Computed values

Compound	Symmetry	System	Method	Remark	Result
Na3TaNb2O6	P-6m2, #187	temperature: 300	Boltzmann equation in r2SCAN	-	mean lattice thermal conductivity at 300 K by the Boltzmann equation in r2SCAN 27.59 W/(m K); lattice thermal conductivity in r2SCAN at 300 K in the worst direction 4.40 W/(m K); ratio of the lattice thermal conductivity in r2SCAN at 300 K in the best direction to that in the worst 8.9; mean width of the phonons, as a share of their frequency, in r2SCAN at 300 K 1.0 %; share of the lattice thermal conductivity that is tunnelling between modes at 300 K by the Boltzmann equation in r2SCAN 0.94 %
CaPbSnTe3	Imm2, #44	temperature: 300	Boltzmann equation in r2SCAN+rVV10	-	mean lattice thermal conductivity at 300 K by the Boltzmann equation in r2SCAN 1.03 W/(m K); lattice thermal conductivity in its worst direction at 300 K by the Boltzmann equation in r2SCAN 0.70 W/(m K); ratio of the best direction's lattice thermal conductivity to the worst's at 300 K by the Boltzmann equation in r2SCAN 2.32; mean width of the phonons, as a share of their frequency, at 300 K by the Boltzmann equation in r2SCAN 6.66 %; share of the lattice thermal conductivity that is tunnelling between modes at 300 K by the Boltzmann equation in r2SCAN 20.70 %
AgGaSi2As4	I-4, #82	temperature: 300, grain: 50	Boltzmann equation in r2SCAN	-	mean lattice thermal conductivity at 300 K by the Boltzmann equation in r2SCAN 10.35 W/(m K); lattice thermal conductivity in its worst direction at 300 K by the Boltzmann equation in r2SCAN 8.64 W/(m K); ratio of the best direction's lattice thermal conductivity to the worst's at 300 K by the Boltzmann equation in r2SCAN 1.30; mean width of the phonons, as a share of their frequency, at 300 K by the Boltzmann equation in r2SCAN 0.74 %; share of the lattice thermal conductivity that is tunnelling between modes at 300 K by the Boltzmann equation in r2SCAN 0.73 %; mean lattice thermal conductivity in r2SCAN at 300 K in grains of 50 nm 3.4 W/(m K)
α-SnO	P4/nmm	temperature: 300	Boltzmann equation in r2SCAN+rVV10	without scattering by electrons	mean lattice thermal conductivity at 300 K by the Boltzmann equation in r2SCAN 9.49 W/(m K); lattice thermal conductivity in r2SCAN with dispersion forces at 300 K in the worst direction 4.00 W/(m K); ratio of the best direction's lattice thermal conductivity to the worst's at 300 K by the Boltzmann equation in r2SCAN 3.06
ordered W0.5Mo0.5SeS	Pmc21, #26	temperature: 300	Boltzmann equation in r2SCAN+rVV10	-	mean lattice thermal conductivity at 300 K by the Boltzmann equation in r2SCAN 42.96 W/(m K); lattice thermal conductivity in r2SCAN with dispersion forces at 300 K in the worst direction 3.32 W/(m K); ratio of the best direction's lattice thermal conductivity to the worst's at 300 K by the Boltzmann equation in r2SCAN 21.76; mean width of the phonons, as a share of their frequency, in r2SCAN with dispersion forces at 300 K 0.2 %; share of the lattice thermal conductivity that is tunnelling between modes at 300 K by the Boltzmann equation in r2SCAN 0.00 %
magnesium germanium nitride	I-42d, #122	temperature: 300	Boltzmann equation in r2SCAN	-	mean lattice thermal conductivity at 300 K by the Boltzmann equation in r2SCAN 67.33 W/(m K); lattice thermal conductivity in r2SCAN at 300 K in the worst direction 65.6 W/(m K); ratio of the best direction's lattice thermal conductivity to the worst's at 300 K by the Boltzmann equation in r2SCAN 1.08; mean width of the phonons, as a share of their frequency, at 300 K by the Boltzmann equation in r2SCAN 0.37 %; share of the lattice thermal conductivity that is tunnelling between modes at 300 K by the Boltzmann equation in r2SCAN 0.56 %
WSeS	P-6m2	temperature: 300	Boltzmann equation in r2SCAN+rVV10	-	mean lattice thermal conductivity at 300 K by the Boltzmann equation in r2SCAN 72.77 W/(m K); lattice thermal conductivity in its worst direction at 300 K by the Boltzmann equation in r2SCAN 1.56 W/(m K); ratio of the lattice thermal conductivity in r2SCAN with dispersion forces at 300 K in the best direction to that in the worst 69.4; mean width of the phonons, as a share of their frequency, in r2SCAN with dispersion forces at 300 K 0.2 %; share of the lattice thermal conductivity that is tunnelling between modes at 300 K by the Boltzmann equation in r2SCAN 0.00 %
HfNb3O6	R-3, #148	temperature: 300	Boltzmann equation in r2SCAN	-	mean lattice thermal conductivity at 300 K by the Boltzmann equation in r2SCAN 13.98 W/(m K); lattice thermal conductivity in its worst direction at 300 K by the Boltzmann equation in r2SCAN 13.39 W/(m K); ratio of the best direction's lattice thermal conductivity to the worst's at 300 K by the Boltzmann equation in r2SCAN 1.13; mean width of the phonons, as a share of their frequency, at 300 K by the Boltzmann equation in r2SCAN 0.89 %; share of the lattice thermal conductivity that is tunnelling between modes at 300 K by the Boltzmann equation in r2SCAN 1.63 %
InGaTe2	R3m	temperature: 300	Boltzmann equation in r2SCAN+rVV10	-	mean lattice thermal conductivity at 300 K by the Boltzmann equation in r2SCAN 7.41 W/(m K); lattice thermal conductivity in its worst direction at 300 K by the Boltzmann equation in r2SCAN 1.26 W/(m K); ratio of the best direction's lattice thermal conductivity to the worst's at 300 K by the Boltzmann equation in r2SCAN 8.30; mean width of the phonons, as a share of their frequency, at 300 K by the Boltzmann equation in r2SCAN 0.85 %; share of the lattice thermal conductivity that is tunnelling between modes at 300 K by the Boltzmann equation in r2SCAN 0.28 %
BeSiO3	R-3c, #167	temperature: 300	Boltzmann equation in r2SCAN	-	mean lattice thermal conductivity at 300 K by the Boltzmann equation in r2SCAN 17.09 W/(m K); lattice thermal conductivity in r2SCAN at 300 K in the worst direction 15.7 W/(m K); ratio of the best direction's lattice thermal conductivity to the worst's at 300 K by the Boltzmann equation in r2SCAN 1.28; mean width of the phonons, as a share of their frequency, at 300 K by the Boltzmann equation in r2SCAN 6.33 %; share of the lattice thermal conductivity that is tunnelling between modes at 300 K by the Boltzmann equation in r2SCAN 6.20 %
BeTa2SiO8	I-4m2, #119	temperature: 300	Boltzmann equation in r2SCAN	-	mean lattice thermal conductivity at 300 K by the Boltzmann equation in r2SCAN 13.89 W/(m K); lattice thermal conductivity in its worst direction at 300 K by the Boltzmann equation in r2SCAN 12.79 W/(m K); ratio of the best direction's lattice thermal conductivity to the worst's at 300 K by the Boltzmann equation in r2SCAN 1.13; mean width of the phonons, as a share of their frequency, at 300 K by the Boltzmann equation in r2SCAN 1.40 %; share of the lattice thermal conductivity that is tunnelling between modes at 300 K by the Boltzmann equation in r2SCAN 3.05 %
ordered Mg0.5Cd2.5As2	Ibca, #73	temperature: 300	Boltzmann equation in r2SCAN+rVV10	-	mean lattice thermal conductivity at 300 K by the Boltzmann equation in r2SCAN 0.45 W/(m K); lattice thermal conductivity in its worst direction at 300 K by the Boltzmann equation in r2SCAN 0.41 W/(m K); ratio of the best direction's lattice thermal conductivity to the worst's at 300 K by the Boltzmann equation in r2SCAN 1.22; mean width of the phonons, as a share of their frequency, in r2SCAN with dispersion forces at 300 K 5.7 %; share of the lattice thermal conductivity that is tunnelling between modes in r2SCAN with dispersion forces at 300 K 56 %
KAl2GeAs	P63mc, #186	temperature: 300	Boltzmann equation in r2SCAN+rVV10	-	mean lattice thermal conductivity at 300 K by the Boltzmann equation in r2SCAN 6.16 W/(m K); lattice thermal conductivity in r2SCAN with dispersion forces at 300 K in the worst direction 1.90 W/(m K); ratio of the lattice thermal conductivity in r2SCAN with dispersion forces at 300 K in the best direction to that in the worst 4.4; mean width of the phonons, as a share of their frequency, in r2SCAN with dispersion forces at 300 K 1.3 %; share of the lattice thermal conductivity that is tunnelling between modes at 300 K by the Boltzmann equation in r2SCAN 1.55 %
YScTe3Se	P-1, #2	temperature: 300	Boltzmann equation in r2SCAN	-	mean lattice thermal conductivity at 300 K by the Boltzmann equation in r2SCAN 0.95 W/(m K); lattice thermal conductivity in its worst direction at 300 K by the Boltzmann equation in r2SCAN 0.71 W/(m K); ratio of the best direction's lattice thermal conductivity to the worst's at 300 K by the Boltzmann equation in r2SCAN 1.57; mean width of the phonons, as a share of their frequency, at 300 K by the Boltzmann equation in r2SCAN 3.78 %; share of the lattice thermal conductivity that is tunnelling between modes at 300 K by the Boltzmann equation in r2SCAN 17.54 %
Ga2AlO4	C2/m, #12	temperature: 300	Boltzmann equation in r2SCAN	-	mean lattice thermal conductivity at 300 K by the Boltzmann equation in r2SCAN 20.13 W/(m K); lattice thermal conductivity in r2SCAN at 300 K in the worst direction 9.49 W/(m K); ratio of the lattice thermal conductivity in r2SCAN at 300 K in the best direction to that in the worst 3.4; mean width of the phonons, as a share of their frequency, in r2SCAN at 300 K 1.1 %; share of the lattice thermal conductivity that is tunnelling between modes at 300 K by the Boltzmann equation in r2SCAN 1.00 %
CsSn3BiSb2	Pnma, #62	temperature: 300	Boltzmann equation in r2SCAN	-	mean lattice thermal conductivity at 300 K by the Boltzmann equation in r2SCAN 0.78 W/(m K); lattice thermal conductivity in its worst direction at 300 K by the Boltzmann equation in r2SCAN 0.19 W/(m K); ratio of the best direction's lattice thermal conductivity to the worst's at 300 K by the Boltzmann equation in r2SCAN 9.14; mean width of the phonons, as a share of their frequency, at 300 K by the Boltzmann equation in r2SCAN 1.46 %; share of the lattice thermal conductivity that is tunnelling between modes at 300 K by the Boltzmann equation in r2SCAN 7.99 %